Relaxed structures from a DFT study of the aqueous cleavage of the Si-C bond of SiF3-CF3 (a cluster model of a low-k film, as made or after a plasma) by F⁻; 3 further explicit waters

They can include metastable forms and fragments. Learned potentials proposed many of the starting structures.

The reactants' complex (1 C, 7 F, 6 H, 3 O and 1 Si atoms, charge -1, singlet), relaxed in B3LYP-D4 in a continuum of water:
18
pbc="F F F"
F -1.539 -0.275 0.332
Si -0.995 -1.656 0.848
F -2.211 -2.541 1.322
F -0.009 -1.439 2.058
C -0.086 -2.592 -0.557
F -0.779 -2.532 -1.713
F 0.058 -3.898 -0.24
F 1.143 -2.099 -0.791
F 0.274 2.362 1.579
O -1.097 2.815 -0.517
O 1.944 0.768 0.524
O 0.506 0.939 -1.881
H -0.943 3.736 -0.773
H -0.567 2.683 0.334
H 1.293 1.377 1.003
H 2.059 -0.001 1.1
H 1.063 0.736 -1.098
H -0.113 1.618 -1.532

The products' complex (1 C, 7 F, 6 H, 3 O and 1 Si atoms, charge -1, singlet), relaxed in B3LYP-D4 in a continuum of water:
18
pbc="F F F"
F 1.478 -2.502 1.714
Si 1.727 -1.349 0.576
F 1.911 -1.858 -0.973
F 3.392 -1.483 0.812
C -0.466 0.599 -2.21
F 0.636 1.371 -2.235
F -0.487 -0.121 -3.348
F -1.537 1.413 -2.221
F 0.019 -1.343 0.299
O -0.447 1.887 1.013
O 1.762 0.25 0.956
O -2.356 -0.101 0.801
H -0.48 2.333 1.873
H -0.469 -0.056 -1.33
H 0.919 0.764 0.953
H -1.229 1.285 1.007
H -1.592 -0.703 0.688
H -2.782 -0.386 1.624

An intermediate (1 C, 7 F, 6 H, 3 O and 1 Si atoms, charge -1, singlet), relaxed in B3LYP-D4 in a continuum of water:
18
pbc="F F F"
F -0.164 -0.958 -2.338
Si -0.763 -0.474 -0.834
F -1.188 0.109 0.688
F 0.09 -1.761 -0.095
C -1.591 1.122 -1.712
F -0.832 1.66 -2.724
F -1.828 2.185 -0.876
F -2.807 0.879 -2.302
F -2.154 -1.399 -0.977
O 0.813 0.599 -0.667
O 1.931 0.82 1.652
O 1.234 -1.705 2.368
H 1.519 0.382 -1.297
H 1.24 0.705 0.255
H 0.736 -1.808 1.527
H 1.703 -0.053 2.066
H 1.493 1.49 2.199
H 0.57 -1.795 3.068

An intermediate (1 C, 7 F, 6 H, 3 O and 1 Si atoms, charge -1, singlet), relaxed in B3LYP-D4 in a continuum of water:
18
pbc="F F F"
F 2.718 0.838 -1.326
Si 1.351 0.411 -0.546
F 0.458 0.63 -1.951
F 0.452 1.548 0.215
C 2.38 0.15 1.115
F 3.347 -0.812 1.011
F 3.037 1.275 1.533
F 1.609 -0.23 2.179
F 0.914 -1.168 -0.505
O -1.337 -2.097 1.221
O -2.334 0.519 -1.964
O -2.353 0.465 0.809
H -1.723 -1.197 1.106
H -0.521 -2.061 0.698
H -2.623 -0.324 -2.347
H -1.364 0.525 -2.078
H -2.415 0.487 -0.176
H -1.598 1.042 1.006

A reactant or product on its own (1 C, 6 F and 1 Si atoms, singlet), relaxed in B3LYP-D4 in a continuum of water:
8
pbc="F F F"
F -0.394 -0.117 -1.881
C 0.324 -0.455 -0.791
F 0.248 -1.794 -0.653
F 1.613 -0.145 -1.042
Si -0.317 0.445 0.772
F -0.118 1.998 0.601
F 0.491 -0.057 2.028
F -1.848 0.126 0.965
